At the PBEsol at r2SCAN's lattice level, Ag on Cd's site next to Na on Cd's site in zinc-blende CdTe (space group F-43m) (charge 0, Cs symmetry) shows a mean distance from Na to 3 Te neighbours (for the defect's Na, 64-site cell, one k-point) of 3.130 Å. At the harmonic transition-state theory on r2SCAN+rVV10//rev-vdW-DF2 level, the reaction Si2Cl6* → 2 SiCl3* on Si-terminated PtSi(011) (axes b < a < c) precovered with 3.8 CH3 per nm² (1.58 nm² surface supercell) (remark: the same calculation in rev-vdW-DF2 missed its lab check on clean surfaces' barriers; the path may rise further; only an estimate, as no saddle converged; may be too fast, as any rise to the separated fragments isn't counted; further bonds break past the saddle) shows a log10 of the forward rate constant in s⁻¹ (200 °C) of 6.6, a log10 of the forward rate constant in s⁻¹ (300 °C) of 7.5, a log10 of the forward rate constant in s⁻¹ (400 °C) of 8.1 and a log10 of the reaction probability per collision from the gas (300 °C, if the layer doesn't block it) of -4.2. At the PBEsol on r2SCAN geometries level, an La atom inserted into amorphous Pd$_{80}$Si$_{20}$ (relaxed from the largest voids, site-averaged) (remark: not checked against measurements; a learned potential made the glass) shows a solution energy (against bulk La) of -1.80 eV. According to rev-vdW-DF2//r2SCAN+rVV10, the reaction AsH3(g) → AsH2* + H* (dissociative adsorption; AsH2 goes to the Ga atom and H to the Sb atom) at two bonded surface atoms (bare Ga and bare Sb) on clean (110) surface of GaSb (surface cell area 1.58 nm²) (remark: not checked against measurements) has an adsorption energy before reaction (negative if bound) of -0.47 eV and a reaction energy (from the separated reactants to the product) of -0.13 eV. At the HSE06 ΔSCF on r2SCAN+rVV10 geometries level, a C atom (bonded to 3 H and C; one of 3 alike) of intact adsorbed Al(OEt)3 on α-cristobalite SiO$_{2}$(101) slab with single (Q3) silanols at a coverage of 4.9 nm⁻² (at a coverage of 0.61/nm²) (remark: its lab check passed, but had no case like this) shows a core-level C 1s binding energy (from the vacuum level of the adsorbate-free surface, calibrated to one measured line) of 290.09 eV. According to LAK on r2SCAN geometries, an O atom (bonded to 2 In, 1 Ga and 1 Zn; 2.97 Å from the defect) at an O vacancy with one H 3.4 Å away (charge -1; as H on metal; the missing O was bonded to 3 In and 1 Zn; the metals nearest to the vacant site are Ga at 1.6 Å, In at 1.7 Å, In at 2.4 Å, Zn at 3.0 Å and In at 3.6 Å) in amorphous oxide with a metal composition of In:Ga:Zn = 2:1:1 (remark: such values missed their lab check; a learned potential made the glass; metals trap two of the electrons, and in HSE06 such forms are almost never as stable as charge +1; the sign means little, as η is near 1) has a quadrupole coupling C_Q of ¹⁷O of 1.68 MHz. At the optB86b-vdW on r2SCAN geometries level, solute Si atoms in hexagonal MoP (space group P$\bar{6}$m2, No. 187) (chemical potentials bounded by the elemental phases or spontaneous vacancy formation, competing compounds not considered) (remark: not checked against measurements) shows an equilibrium activation energy of diffusion as an interstitial, from its most stable site (Mo-rich) of 6.25 eV and an equilibrium activation energy of diffusion as an interstitial, from its most stable site (P-rich) of 4.88 eV. According to r2SCAN molecular dynamics, one impact of a neutral 50 eV Ar atom on GaN(0001) covered with ¾ Cl per top-layer Ga (incidence 0° from the normal, target 0.1 Å from the outermost atom, Cl, straight path 0.13 Å from Cl elevated 2.1 Å above the top and 0.40 Å from Ga at the top, T$_{slab}$ = 0 K, depth counted down from the host's highest atom, negative above) (remark: one trajectory, not a mean) has a depth of the projectile (at 42.9 fs) of -3.19 Å, a depth of the projectile (at 62.2 fs) of -3.58 Å, a depth of the projectile (at 82.4 fs) of -4.03 Å, a depth of the projectile (at 103.3 fs) of -4.56 Å and a depth of the projectile (at 124.3 fs) of -5.14 Å.